Relaxed structures from a DFT study of In2O3 (Ia-3); bixbyite-type structure, in shear on (011) along [1-11]

They can include metastable forms, forms that only their symmetry keeps from distorting, and reference structures, such as a clean host or a free molecule. Many lattices were held, and may come from another functional.

The crystal (In2O3), relaxed in RPBE with its shear strain held at 14% and its other strains free:
{"group": "P-1", "cell": {"a": 8.693, "b": 8.942, "c": 8.975, "alpha": 108.43, "beta": 103.61, "gamma": 112.46}, "sites": [["In", "1b", 0, 0, 0.5], ["In", "1c", 0, 0.5, 0], ["In", "1d", 0.5, 0, 0], ["In", "1h", 0.5, 0.5, 0.5], ["In", "2i", 0.0285, 0.7811, 0.7488], ["In", "2i", 0.223, 0.252, 0.9693], ["In", "2i", 0.2433, 0.4626, 0.7121], ["In", "2i", 0.2515, 0.9653, 0.2187], ["In", "2i", 0.2875, 0.7544, 0.5357], ["In", "2i", 0.4612, 0.7087, 0.2459], ["O", "2i", 0.003, 0.2709, 0.0391], ["O", "2i", 0.0419, 0.0113, 0.2634], ["O", "2i", 0.0438, 0.7749, 0.496], ["O", "2i", 0.2155, 0.7206, 0.2658], ["O", "2i", 0.2285, 0.4633, 0.4578], ["O", "2i", 0.2514, 0.5132, 0.9676], ["O", "2i", 0.2543, 0.7224, 0.7654], ["O", "2i", 0.2632, 0.2246, 0.7266], ["O", "2i", 0.2746, 0.0473, 0.0075], ["O", "2i", 0.4525, 0.2176, 0.4676], ["O", "2i", 0.4576, 0.4511, 0.2294], ["O", "2i", 0.4949, 0.0401, 0.7711]]}

The crystal (In2O3), relaxed in RPBE with its shear strain held at 17.5% and its other strains free:
{"group": "P-1", "cell": {"a": 8.644, "b": 8.915, "c": 8.97, "alpha": 107.79, "beta": 102.28, "gamma": 113.12}, "sites": [["In", "1b", 0, 0, 0.5], ["In", "1c", 0, 0.5, 0], ["In", "1d", 0.5, 0, 0], ["In", "1h", 0.5, 0.5, 0.5], ["In", "2i", 0.0239, 0.7768, 0.7456], ["In", "2i", 0.2255, 0.2529, 0.9713], ["In", "2i", 0.2425, 0.4625, 0.7129], ["In", "2i", 0.2524, 0.9659, 0.2208], ["In", "2i", 0.2882, 0.7559, 0.5356], ["In", "2i", 0.4602, 0.7069, 0.2444], ["O", "2i", 0.0029, 0.2699, 0.0384], ["O", "2i", 0.0434, 0.0146, 0.263], ["O", "2i", 0.0462, 0.7781, 0.4968], ["O", "2i", 0.2112, 0.7161, 0.2632], ["O", "2i", 0.2294, 0.4647, 0.4599], ["O", "2i", 0.2496, 0.7199, 0.7628], ["O", "2i", 0.256, 0.5158, 0.9693], ["O", "2i", 0.2612, 0.2246, 0.7266], ["O", "2i", 0.2779, 0.0502, 0.0108], ["O", "2i", 0.452, 0.2144, 0.4699], ["O", "2i", 0.4565, 0.4503, 0.2309], ["O", "2i", 0.4949, 0.0403, 0.7716]]}

The crystal (In2O3), relaxed in RPBE with its shear strain held at 21% and its other strains free:
{"group": "P-1", "cell": {"a": 8.61, "b": 8.871, "c": 8.968, "alpha": 106.89, "beta": 101.08, "gamma": 113.51}, "sites": [["In", "1b", 0, 0, 0.5], ["In", "1c", 0, 0.5, 0], ["In", "1d", 0.5, 0, 0], ["In", "1h", 0.5, 0.5, 0.5], ["In", "2i", 0.0139, 0.767, 0.7377], ["In", "2i", 0.2287, 0.2546, 0.975], ["In", "2i", 0.2437, 0.4639, 0.7159], ["In", "2i", 0.2544, 0.9678, 0.2246], ["In", "2i", 0.2892, 0.7588, 0.5361], ["In", "2i", 0.4597, 0.706, 0.2433], ["O", "2i", 0.004, 0.2683, 0.0396], ["O", "2i", 0.047, 0.0204, 0.2653], ["O", "2i", 0.0482, 0.7807, 0.4966], ["O", "2i", 0.2071, 0.7123, 0.2602], ["O", "2i", 0.2318, 0.4679, 0.4642], ["O", "2i", 0.2429, 0.7168, 0.7596], ["O", "2i", 0.2597, 0.2255, 0.7294], ["O", "2i", 0.2604, 0.519, 0.972], ["O", "2i", 0.2859, 0.0577, 0.0204], ["O", "2i", 0.4523, 0.2115, 0.4732], ["O", "2i", 0.4563, 0.451, 0.2335], ["O", "2i", 0.4936, 0.0397, 0.7711]]}

The crystal (In2O3), relaxed in RPBE with its shear strain held at 24.5% and its other strains free:
{"group": "P-1", "cell": {"a": 8.609, "b": 8.814, "c": 8.983, "alpha": 105.73, "beta": 100.03, "gamma": 113.61}, "sites": [["In", "1b", 0, 0, 0.5], ["In", "1c", 0, 0.5, 0], ["In", "1d", 0.5, 0, 0], ["In", "1h", 0.5, 0.5, 0.5], ["In", "2i", 0.0001, 0.2467, 0.274], ["In", "2i", 0.2351, 0.2604, 0.9841], ["In", "2i", 0.2463, 0.4661, 0.7211], ["In", "2i", 0.2619, 0.9747, 0.2355], ["In", "2i", 0.2895, 0.7614, 0.537], ["In", "2i", 0.4604, 0.7073, 0.2421], ["O", "2i", 0.0095, 0.2696, 0.0458], ["O", "2i", 0.05, 0.7822, 0.4953], ["O", "2i", 0.0567, 0.0308, 0.2741], ["O", "2i", 0.2059, 0.712, 0.2575], ["O", "2i", 0.2326, 0.7109, 0.7545], ["O", "2i", 0.2362, 0.4721, 0.471], ["O", "2i", 0.2589, 0.2274, 0.7373], ["O", "2i", 0.265, 0.5245, 0.9761], ["O", "2i", 0.2978, 0.0684, 0.0352], ["O", "2i", 0.4544, 0.2088, 0.4782], ["O", "2i", 0.457, 0.4538, 0.2375], ["O", "2i", 0.4882, 0.0354, 0.7686]]}

The crystal (In2O3), relaxed in RPBE with its shear strain held at 22.05% and its other strains free:
{"group": "P-1", "cell": {"a": 8.604, "b": 8.851, "c": 8.971, "alpha": 106.58, "beta": 100.75, "gamma": 113.56}, "sites": [["In", "1b", 0, 0, 0.5], ["In", "1c", 0, 0.5, 0], ["In", "1d", 0.5, 0, 0], ["In", "1h", 0.5, 0.5, 0.5], ["In", "2i", 0.0091, 0.7621, 0.734], ["In", "2i", 0.2302, 0.2558, 0.9772], ["In", "2i", 0.2436, 0.4642, 0.7171], ["In", "2i", 0.2562, 0.9697, 0.2275], ["In", "2i", 0.2897, 0.7603, 0.5367], ["In", "2i", 0.4599, 0.7062, 0.2431], ["O", "2i", 0.0051, 0.2683, 0.0408], ["O", "2i", 0.0477, 0.7802, 0.4953], ["O", "2i", 0.0489, 0.0232, 0.2669], ["O", "2i", 0.2068, 0.7125, 0.2596], ["O", "2i", 0.2332, 0.4699, 0.4661], ["O", "2i", 0.2399, 0.7155, 0.7584], ["O", "2i", 0.2591, 0.2257, 0.7311], ["O", "2i", 0.2617, 0.5205, 0.9731], ["O", "2i", 0.2904, 0.0617, 0.0257], ["O", "2i", 0.4523, 0.2107, 0.4743], ["O", "2i", 0.4566, 0.4519, 0.2347], ["O", "2i", 0.4915, 0.0382, 0.7698]]}
